{"formula": "Au5AgGa", "sg": "P4/mmm", "xc": "HSE12", "electronic DOS in a window of about ±0.4 eV centered on the Fermi energy [states/eV per atom]": 0.227}
{"formula": "In4P2AsSb", "sg": "Cm", "case": "selenium replacing arsenic (Se_As) (site 2 of 2), 1 out of 6", "xc": "DFT-r2SCAN", "remark": "doubtful", "ΔE_sub [eV]": 0.05}
{"formula": "RhPt3In(001) slab", "sg": "Cmcm", "case": "3.9 Å thick layer", "xc": "DFT-PBEsol", "work function [eV]": 5.14}
{"formula": "NbSe2IBr", "sg": "P-1", "case": "sheet, 1 layer", "xc": "HSE06+D3(BJ)", "CBM depth below vacuum [eV]": 3.80}
{"formula": "LiTiPtAl", "sg": "P4/nmm", "xc": "DFT-PBEsol", "electronic DOS in a window of about ±0.4 eV centered on the Fermi energy [states/eV per atom]": 0.516}
{"formula": "KH2MnPO5", "sg": "Pmn21", "xc": "DFT-HSE06", "remark": "not the ground state", "magnetic moment per atom [μ_B/atom]": 0.50}
{"formula": "BaCa4Zn(110) slab", "sg": "P4/mmm", "case": "8.1 Å thick layer", "xc": "r²SCAN+SOC", "theoretical E_g [eV]": 0.00}
{"formula": "inverse spinel nickel(II) aluminate", "sg": "Imma", "xc": "PBEsol+DMFT", "largest screened d-shell local moment in the paramagnetic phase [μB]": 1.861, "largest equal-time local magnetic moment of any d shell [μB]": 1.897}